DFT results

Formula  System  Functional  Remark  Result
α-cristobalite SiO2(101) with 4.9 single silanols per nm²  band of the symmetric Si-O stretch of O bonded to C and Si (mixed with the motion of the slab's own bonds; the lower in wavenumber of 2 such; one mode per cell) at the reacting site after the step O-H* + SiPh(OMe)3 → O-SiPh(OMe)2* + MeOH, 1.6 nm² cell  DFT-PBEsol  the product may have lower forms  average interatomic distance in the bonds that stretch 1.652 Å
(110)-oriented silicon with hydrogen surface termination outside the reaction site  band of the Si-H stretch of SiH bonded to three Si (one mode per cell) at the reacting site after the step SiH2Cl2(g) → SiHCl2* + H* (at two bonded surface atoms (bare Ge and bare Ge)), 1.3 nm² cell  DFT-PBEsol  the product may have lower forms  average interatomic distance in the bonds that stretch 1.506 Å
β-Si3N4(0001) with 6.0 NH2 and 6.0 NH per nm²  band of the antisymmetric N-H stretch of NH2 bonded to Si (2 modes per cell) at the reacting site after the step N-H* + Hf(NMe2)4 → N-Hf(NMe2)3* + HNMe2, 1.5 nm² cell  r2SCAN+rVV10  the product may have lower forms  average interatomic distance in the bonds that stretch 1.012 Å; longitudinal Cartesian force constant between the bonded atoms 41.6 eV/Å²
amorphous HfO2 with 6.7 OH/nm²  band of the O-H stretch of OH bonded to two Hf (the 3rd highest in wavenumber of 3 such; one mode per cell), 1.2 nm² cell  r2SCAN+rVV10  one small patch, and a learned potential made the glass  average interatomic distance in the bonds that stretch 0.965 Å; longitudinal Cartesian force constant between the bonded atoms 47.7 eV/Å²
otherwise H-covered Ge(110)  band of the Ge-P stretch of PH2 bonded to Ge (mixed with the motion of the slab's own bonds; one mode per cell) at the reacting site after the step PH3(g) → PH2* + H* (at two bonded surface atoms (bare Ge and bare Ge)), 1.4 nm² cell  rev-vdW-DF2  the product may have lower forms  average interatomic distance in the bonds that stretch 2.365 Å